DFT results

At the DFT-HSE06 level, ordered Ba0.125Ca0.875Ge2O5 (C2, #5) shows an enthalpy of formation of -2.13 eV per atom.